rev-vdW-DF2 predicts that the transition state for N penetration into the Al-terminated Al<sub>3</sub>Ta(110) surface (the most weakly bound atom of an adsorbed layer of 4.3 N atoms/nm² (3 per cell), with the others left on the surface, between its most stable site up to 2.15 Å deep and that 2.15 to 5 Å deep) has a maximum host displacement Δr<sub>max</sub> due to all N atoms in the cell of 0.42 Å and an energy needed to deform the host lattice to accommodate all N atoms in the cell of 2.02 eV. r2SCAN ΔSCF on r2SCAN+rVV10 geometries predicts that a Cl atom (bonded to 3 Mo of the surface; one of 2 alike) of reacted TaCl5 (split into Cl3Ta (on Mo) and 2 × Cl (on Mo)) on clean (110) surface of molybdenum (coverage 0.89 per nm²) (remark: not checked against measurements; other products may be lower) has a ΔE<sub>B</sub>(Cl 2p3/2) + Φ(adsorbate-free surface), relative to the average over 5 Cl bonded to Ta in gaseous TaCl<sub>5</sub> of -1.90 eV, an initial-state part of the Cl 2p3/2 shift (relative to Cl bonded to Ta in gaseous TaCl5, a mean over 5 such atoms, after adding the adsorbate-free surface's work function) of 0.72 eV and a final-state (screening) part of the Cl 2p3/2 shift (relative to Cl bonded to Ta in gaseous TaCl5, a mean over 5 such atoms, after adding the adsorbate-free surface's work function) of -2.62 eV. r2SCAN-D4//ωB97X-D3(BJ) predicts that the gas-phase electron-impact process CoCl<sub>2</sub>·THF + e⁻ → CoCl·THF + Cl⁺ + 2 e⁻ (thf: tetrahydrofuran) (remark: not checked against measurements) has a thermochemical onset at 0 K of 16.85 eV. ωB97M-V//ωB97X-D3(BJ) predicts that the gas-phase abstraction Rh(MeCp)(chd) + NH2 → Rh(cyclo[C(CH2)CHCHCHCH])(chd) + NH3 (chd: 1,3-cyclohexadiene) (remark: this method missed its lab check on transition metals' reaction enthalpies) has an enthalpy change from reactants to products at 298 K of -63.1 kJ mol⁻¹, a reaction Gibbs energy Δ<sub>r</sub>G at 100 °C and 1 bar of -63.1 kJ mol⁻¹, a reaction Gibbs energy Δ<sub>r</sub>G at 200 °C and 1 bar of -63.1 kJ mol⁻¹, a reaction Gibbs energy Δ<sub>r</sub>G at 300 °C and 1 bar of -63.2 kJ mol⁻¹ and a reaction Gibbs energy Δ<sub>r</sub>G at 400 °C and 1 bar of -63.4 kJ mol⁻¹. DFT-HSE06 gives an O vacancy with added H near the interface of SiO<sub>2</sub> on the polar faces of 4H-SiC (5.0 Å into the amorphous SiO2 from interface 1, the Si face, (0001), of 4H-SiC against SiO2) (remark: one site in one model; the passivant doesn't stay bonded at the defect; its depth differs with its charge; not checked against measurements) a binding energy of H relative to a free H atom (positive if bound), charge state +2 before and after binding of 1.68 eV. rev-vdW-DF2 gives subsurface F interstitial in Si-terminated C49-TiSi<sub>2</sub>(021) (axes a < c < b, the most weakly bound atom of an adsorbed layer of 9.8 F atoms/nm² (8 per cell), with the others left on the surface, most stable site 2.37 to 4.73 Å deep) (remark: the real surface would probably be partly covered by its own adatoms) a maximum host displacement Δr<sub>max</sub> due to all F atoms in the cell of 1.56 Å and an energy needed to deform the host lattice to accommodate all F atoms in the cell of 4.51 eV. LAK on r2SCAN geometries predicts that an In atom (bonded to 5 O; 3.72 Å from the defect) at an O vacancy holding one H (charge +1; as H on metal; the missing O was bonded to 3 Ga; nearest metals Ga at 2.0 Å, Ga at 2.1 Å, Ga at 2.2 Å, In at 3.5 Å and In at 3.7 Å) in amorphous ternary oxide containing indium and gallium in a mole ratio of 1 to 5 (remark: such values missed their lab check, which had only other elements; a learned potential made the glass) has a ¹¹⁵In C_Q of -290 MHz. RPBE//r2SCAN+rVV10 gives the reaction AsH3(g) + CH3* → AsH2* + CH4(g) (exchange with a surface group; the molecule's H atom bonds to the surface group's C atom, and the rest of the molecule stays on the surface) at a surface In atom on otherwise bare InP(110) (a neighbouring P bears H, 1.47 nm² cell) (remark: not checked against measurements) an energy barrier measured from the adsorbed state of 0.97 eV, an apparent barrier referenced to separated reactants of 0.90 eV and an E<sub>a</sub>,rev (from adsorbed products) of 1.74 eV. DFT-r2SCAN gives the phosphorus-vacancy pair (P<sub>Si</sub>–v<sub>O</sub>) in zirconium silicate in I4<sub>1</sub>/amd, no. 141 (charge -3) (remark: such values missed their lab check, which had only other elements) an initial-state chemical shift of the zirconium 3d binding energy for one atom 2.6 Å from the centre of the defect, referenced to the perfect lattice of -1.65 eV, an initial-state chemical shift of the zirconium 3d binding energy for one atom 2.9 Å from the centre of the defect, referenced to the perfect lattice of -1.91 eV, an initial-state chemical shift of the zirconium 3d binding energy for one atom 3.1 Å from the centre of the defect, referenced to the perfect lattice of -1.13 eV, an initial-state chemical shift of the zirconium 3d binding energy for one atom 3.9 Å from the centre of the defect, referenced to the perfect lattice of -1.35 eV and an initial-state chemical shift of the zirconium 3d binding energy for one atom 4.0 Å from the centre of the defect, referenced to the perfect lattice of -1.60 eV. rev-vdW-DF2 gives the reaction Al(N(CH3)2)2(acac)* → Al(N(CH3)2)2* + acac* on Al-terminated NiAl(100) (acac: acetylacetonate) (remark: this method puts whole depositions too far uphill) a reaction energy with each species adsorbed separately of -0.15 eV. CCSD(T)//ωB97X-D3(BJ) predicts that the gas-phase ligand exchange Pt(CH2CHCH2)2 + GeH4 → PtH(CH2CHCH2) + GeH3CH2CHCH2 (remark: not checked against measurements) has an enthalpy change from reactants to products at 298 K of 122.8 kJ mol⁻¹. r2SCAN+rVV10 gives the band of the symmetric C-H stretch of CH3 bonded to N (5 modes per cell) at the reacting site after the step Ti(NMe2)4 → Ti(NMe2)3* + NMe2* on clean (111) surface of iridium (1.0 nm² cell) (remark: not checked against measurements; the product may have lower forms) an absolute IR intensity A per cell (E-field perpendicular to the surface) of 110 km/mol. DFT-r2SCAN gives a free-standing 0.87 nm diameter [0001] nanowire of TaSi2 in P6222 (27 atoms per repeat, as Ta9Si18) (remark: partly reconstructed from the ideal cut; magnetic here, unlike the bulk, perhaps spuriously) a largest local magnetic moment on any atom of 0.22 Bohr magnetons, a lowest site magnetic moment (largest moment taken as positive) of -0.01 Bohr magnetons and a net total of the atom-resolved magnetic moments (27-atom cell) of 0.53 Bohr magnetons. CCSD(T)//ωB97X-D3(BJ) gives the gas-phase dissociative electron attachment e⁻ + Ta(NEt)I3 → TaI3⁻ + NEt (remark: not checked against measurements; a large triples correction) a thermochemical onset at 0 K of 4.54 eV. DFT-HSE06 gives a single Si vacancy in the near-interface region of Si<sub>4</sub>O<sub>5</sub>N<sub>2</sub> on (001)-oriented Si (0.6 Å into the Si from interface 2, at a site bonded to 2 O + 2 Si) (remark: one site in one model; one charge is only metastable; includes a wider rearrangement of the stack; its rebonding leaves an atom further out short of a bond; this method missed its lab check; includes rebonding) a mass-weighted structural difference between the equilibrium geometries in charge states +2 and 0 of 21.0 amu^½ Å. rev-vdW-DF2 predicts that the band of the Sn-O stretch of OH bonded to Sn (the lower in wavenumber of 2 such; one mode per cell) at the reacting site before the step Sn-O-H* + HfCl4 → Sn-O-HfCl3* + HCl (earlier: SnCl4 binds at O-H and loses Cl as HCl, then H2O replaces the grafted group's Cl with OH, releasing HCl (three times)) on alpha-cristobalite SiO<sub>2</sub> (101) surface carrying 4.9 × 10¹⁴ single silanols/cm² (1.6 nm² cell) (remark: not checked against measurements) has an absolute IR intensity A per cell (E-field perpendicular to the surface) of 0.6 km/mol. binary-encounter-Bethe (BEB) theory on G0W0 levels//ωB97X-D3(BJ) gives gaseous InH2(NMe2) (name: (dimethylamido)dihydridoindium) (remark: not checked against measurements) a total electron ionization cross section at 70 eV of 14.1 Å², a total electron ionization cross section at 100 eV of 13.7 Å², a total electron ionization cross section at 200 eV of 11.0 Å², a total electron ionization cross section at 500 eV of 6.59 Å² and a total electron ionization cross section at 1000 eV of 4.05 Å². DFT-r2SCAN predicts that palladium at an interstitial site in ordered Mg<sub>0.125</sub>Zn<sub>0.875</sub>Se in F-43m, no. 216 (an ordered alloy) has a net atomic charge of Pd from Bader analysis, defect charge state +2 of 0.28 e, a net atomic charge of Pd from Bader analysis, defect charge state +1 of 0.12 e and a net atomic charge of Pd from Bader analysis, defect charge state 0 of -0.21 e. r2SCAN+rVV10 gives one S atom on free-standing monolayer h-BN with a four-atom hole (one N and its three neighbours) (remark: barely checked against measurements) an energy released on binding the free atom at its most stable site of 6.76 eV. RPBE//rev-vdW-DF2 gives the reaction MoH2Cp2* → MoHCp2* + H* on Si-terminated tetragonal MoSi2(112) precovered with 3.0 (Cp) per nm² (1.65 nm² cell) (remark: the search may have missed a lower arrangement of the layer; the reactant is unbound in this method, so this means little) an activation energy from the adsorbed reactant of 0.91 eV. DFT-r2SCAN gives a Zn atom (bonded to 5 O; to 4 O without the defect; 3.53 Å from the defect) at an O vacancy holding one H (charge +1; as H on metal; the missing O was bonded to 2 Ga and 1 Zn; nearest metals Ga at 1.8 Å, Zn at 2.0 Å, Ga at 2.8 Å, Zn at 3.3 Å and Ga at 3.5 Å) in a-In–Ga–Zn–O with cation ratio In:Ga:Zn = 1:3:2 (remark: not checked against measurements; a learned potential made the glass; includes a lasting rearrangement of the glass; without the cell's charged background, about 0.2 eV higher per unit of positive charge; with the core hole its sign may differ) a Zn 1s BE shift (initial state only) vs. mean Zn BE of the defect-free film of 0.34 eV and an initial-state Zn 1s core-level shift (CLS) from the same atom's binding energy in the pristine structure of 0.15 eV. r2SCAN+rVV10//rev-vdW-DF2 predicts that the reaction Rh(acac)(cod)* → Rh(cyclo[CCH2CH2CHCHCH2CH2CH])(acac)* + H* on Rh(211) precovered with 7.9 NH per nm² (1.78 nm² cell, acac: acetylacetonate, cod: 1,5-cyclooctadiene) (remark: the same calculation in rev-vdW-DF2 missed its lab check on clean surfaces' barriers; the surface itself rearranges; the layer rearranges into a higher form than its reference, and a lower one may exist; the clean surface was searched harder than the layer; the slab's lower magnetic state isn't used; it binds differently on the clean surface) has a ΔΔE_TS (covered − clean, each vs. gas phase) of 3.42 eV. DFT-HSE06 predicts that V_O near the orthorhombic HfO<sub>2</sub>(100)/amorphous SiO<sub>2</sub> interface (0.7 Å into the orthorhombic HfO2 from interface 1, at a site bonded to 2 Hf) (remark: one site in one model; this method missed its lab check) has a Fermi contact coupling of 177Hf at the atom carrying the most spin, charge state +1 of 338.2 MHz. optB88-vdW on rev-vdW-DF2 geometries predicts that an ordered monolayer of the thiol C8H18S (R-SH → RS* + ½ H2, R = octyl) on pristine TiC(100) (remark: not checked against measurements; a small difference, which magnifies errors) has a grafting energy per additional molecule between grafting densities of 3.57 and 4.29 nm⁻² (negative = favourable) of -0.8 eV and a grafting energy per additional molecule between grafting densities of 4.29 and 5.36 nm⁻² (negative = favourable) of -1.2 eV.